Simulation summary

[HSE06+D3(BJ)] trigonal Zr2TiS2Se4 (space group P3m1, trigonal), biaxially strained by -1% in the (0001) plane: theoretical band-gap energy = 0.37 eV
[DD-r2SCANH] triclinic C8H10BrNO (space group P-1, triclinic): theoretical band-gap energy = 5.38 eV
[rev-vdW-DF2] orthorhombic MnCo (space group Pnma, orthorhombic): theoretical band-gap energy = 0.00 eV
[HSE06 hybrid DFT] orthorhombic TiV2Mo (space group Immm, orthorhombic): theoretical band-gap energy = 0.00 eV